Compound  System  Method  Remark  Result
gaseous Ga(O2CH)  name: (formato)gallium  ωB97M-V//ωB97X-D3(BJ)  -  E(cation, optimized) − E(cation, neutral geometry) -0.25 eV
gaseous RhF(CO)3  name: tricarbonylfluororhodium  ωB97M-V//ωB97X-D3(BJ)  -  E(cation, optimized) − E(cation, neutral geometry) -0.29 eV; energy of the relaxed anion relative to the anion at the neutral geometry -0.27 eV
gaseous SnHMe  name: hydrido(methyl)tin  ωB97M-V//ωB97X-D3(BJ)  -  positive-ion energy change on relaxing from the neutral's geometry (ion undergoes rearrangement) -1.20 eV; energy of the relaxed anion relative to the anion at the neutral geometry -0.04 eV
gaseous HOI  name: hypoiodous acid  ωB97M-V//ωB97X-D3(BJ)  -  E(cation, optimized) − E(cation, neutral geometry) -0.10 eV; energy of the relaxed anion relative to the anion at the neutral geometry -1.00 eV
gaseous As(SH)  name: (sulfanyl)arsenic  ωB97M-V//ωB97X-D3(BJ)  -  E(cation, optimized) − E(cation, neutral geometry) -0.12 eV; energy of the relaxed anion relative to the anion at the neutral geometry -0.06 eV
gaseous Si(GeH3)(OMe)3  name: (germyl)trimethoxysilane  ωB97M-V//ωB97X-D3(BJ)  -  E(cation, optimized) − E(cation, neutral geometry) -1.12 eV
gaseous ZrS2  name: zirconium disulfide  ωB97M-V//ωB97X-D3(BJ)  -  E(cation, optimized) − E(cation, neutral geometry) -0.31 eV; energy of the relaxed anion relative to the anion at the neutral geometry -0.12 eV
gaseous Se(SiMe3)  name: (trimethylsilyl)selenium  ωB97M-V//ωB97X-D3(BJ)  -  E(cation, optimized) − E(cation, neutral geometry) -0.25 eV; energy of the relaxed anion relative to the anion at the neutral geometry -0.22 eV
gaseous IrO2(OH)  name: hydroxodioxoiridium  ωB97M-V//ωB97X-D3(BJ)  -  E(cation, optimized) − E(cation, neutral geometry) -0.41 eV; energy of the relaxed anion relative to the anion at the neutral geometry -0.37 eV
gaseous ZrFCl2  name: dichlorofluorozirconium  ωB97M-V//ωB97X-D3(BJ)  -  E(cation, optimized) − E(cation, neutral geometry) -0.24 eV
gaseous AsHF  name: fluorohydridoarsenic  ωB97M-V//ωB97X-D3(BJ)  -  E(cation, optimized) − E(cation, neutral geometry) -0.10 eV; energy of the relaxed anion relative to the anion at the neutral geometry -0.11 eV
gaseous Zr(NMe2)4  name: tetrakis(dimethylamido)zirconium (TDMAZ)  ωB97M-V//ωB97X-D3(BJ)  -  E(cation, optimized) − E(cation, neutral geometry) -0.78 eV
gaseous Zr(NH2)2(NMe2)  name: diamido(dimethylamido)zirconium  ωB97M-V//ωB97X-D3(BJ)  -  E(cation, optimized) − E(cation, neutral geometry) -0.13 eV
gaseous P(vinyl)2  name: divinylphosphorus  ωB97M-V//ωB97X-D3(BJ)  -  E(cation, optimized) − E(cation, neutral geometry) -0.11 eV; energy of the relaxed anion relative to the anion at the neutral geometry -0.08 eV
gaseous ZrF4(thf)  name: tetrafluoro(tetrahydrofuran)zirconium  ωB97M-V//ωB97X-D3(BJ)  -  ΔE for relaxation of the cation from the neutral geometry to a weakly bound fragment complex -1.02 eV
gaseous IrF(NH2)  name: amidofluoroiridium  ωB97M-V//ωB97X-D3(BJ)  a ground state's spin is unsure  E(cation, optimized) − E(cation, neutral geometry) -0.05 eV
gaseous SiH2(PH3)  name: dihydrido(phosphine)silicon  ωB97M-V//ωB97X-D3(BJ)  -  E(cation, optimized) − E(cation, neutral geometry) -0.64 eV
gaseous BCl3(NHMe2)  name: trichloro(dimethylamine)boron  ωB97M-V//ωB97X-D3(BJ)  -  ΔE for relaxation of the cation from the neutral geometry to a weakly bound fragment complex -0.87 eV
gaseous Te(OH)(OiPr)  name: hydroxo(isopropoxo)tellurium  ωB97M-V//ωB97X-D3(BJ)  -  E(cation, optimized) − E(cation, neutral geometry) -0.34 eV
gaseous AsCl2(NEt2)  name: dichloro(diethylamino)arsine  ωB97M-V//ωB97X-D3(BJ)  the ion is at best metastable  E(cation, optimized) − E(cation, neutral geometry) -0.62 eV
gaseous WSF  name: fluorosulfidotungsten  ωB97M-V//ωB97X-D3(BJ)  -  E(cation, optimized) − E(cation, neutral geometry) -0.77 eV
gaseous Rh(acac)2  name: bis(acetylacetonato)rhodium  ωB97M-V//ωB97X-D3(BJ)  a ground state's spin is unsure  E(cation, optimized) − E(cation, neutral geometry) -0.31 eV
gaseous Sc(MeCp)2  name: bis(methylcyclopentadienyl)scandium  ωB97M-V//ωB97X-D3(BJ)  -  E(cation, optimized) − E(cation, neutral geometry) -0.13 eV
gaseous InOI  name: iodooxoindium  ωB97M-V//ωB97X-D3(BJ)  -  positive-ion energy change on relaxing from the neutral's geometry (ion undergoes rearrangement) -1.16 eV; energy of the relaxed anion relative to the anion at the neutral geometry -1.11 eV
gaseous MoMeCl3  name: trichloro(methyl)molybdenum  ωB97M-V//ωB97X-D3(BJ)  -  E(cation, optimized) − E(cation, neutral geometry) -0.22 eV; energy of the relaxed anion relative to the anion at the neutral geometry -0.79 eV
gaseous Zr(CF3)Cl3  name: trichloro(trifluoromethyl)zirconium  ωB97M-V//ωB97X-D3(BJ)  -  positive-ion energy change on relaxing from the neutral's geometry (ion undergoes rearrangement) -1.53 eV; energy of the relaxed anion relative to the anion at the neutral geometry -0.52 eV
gaseous AlCl(NEtMe)  name: chloro(ethylmethylamido)aluminium  ωB97M-V//ωB97X-D3(BJ)  -  positive-ion energy change on relaxing from the neutral's geometry (ion undergoes rearrangement) -1.27 eV; energy of the relaxed anion relative to the anion at the neutral geometry -0.58 eV
gaseous MnOBr  name: bromooxomanganese  ωB97M-V//ωB97X-D3(BJ)  spin-contaminated  positive-ion energy change on relaxing from the neutral's geometry (ion undergoes rearrangement) -0.94 eV; energy of the relaxed anion relative to the anion at the neutral geometry -0.17 eV
gaseous AlH2(AsH3)  name: (arsine)dihydridoaluminium  ωB97M-V//ωB97X-D3(BJ)  -  E(cation, optimized) − E(cation, neutral geometry) -0.81 eV; energy of the relaxed anion relative to the anion at the neutral geometry -0.40 eV
gaseous AlH(NCO)  name: hydrido(isocyanato)aluminium  ωB97M-V//ωB97X-D3(BJ)  -  E(cation, optimized) − E(cation, neutral geometry) -0.95 eV; energy of the relaxed anion relative to the anion at the neutral geometry -0.41 eV
gaseous HfHF  name: fluorohydridohafnium  ωB97M-V//ωB97X-D3(BJ)  spin-contaminated  E(cation, optimized) − E(cation, neutral geometry) -0.25 eV; energy of the relaxed anion relative to the anion at the neutral geometry -0.04 eV
gaseous C3H6  name: propene  ωB97M-V//ωB97X-D3(BJ)  -  E(cation, optimized) − E(cation, neutral geometry) -0.26 eV